First-principles data

uncovered (0001) face of ruthenium, Cl atom (bonded to 3 Ru of the surface; one of 3 alike) of reacted Si2Cl6 (split into ClSi (on Ru), 3 × Cl (on Ru) and Cl2Si (on Ru)), coverage 0.99 per nm² by r2SCAN+rVV10 (remark: other products may be lower) → shortest Cl–Ru bond length to the surface 2.40 Å, longest Cl–Ru bond length to the surface 2.56 Å, z − z(top heavy atom of the adsorbate-free surface) 2.0 Å